At the HSE06 level, CaMg5P4 (P-3m1, no. 164) (ε_biax = +2.4% in the (0001) plane, all other strains zero) shows a computed minimum direct band gap of 2.415 eV, an E_strained − E_unstrained of 11.93 meV atom⁻¹ and a ⟨σ∥⟩ (tension positive) of 3.696 GPa.
According to PBEsol, In2GaAlSb4 (R3m) has an incompressibility of 47 GPa.
At the HSE06 level, CGe3PbSi3 (Pmm2, no. 25) (+1.2% (100) biaxial strain) (remark: doubtful) shows a computed minimum direct band gap of 0.508 eV.
At the revPBE0 level, BCu2GaS4 (I-4, no. 82) shows a computed E_gap of 3.82 eV.